r²SCAN+rVV10 predicts that free-standing monolayer 1H-MoS$_{2}$ with one Nb_Mo substitutional defect and one adsorbed Rh atom (at the saddle point for penetration through the sheet) has a nearest-neighbor Rh–Nb distance of 2.97 Å and a deformation energy, E$_{def}$, of the 2D sheet of 6.49 eV.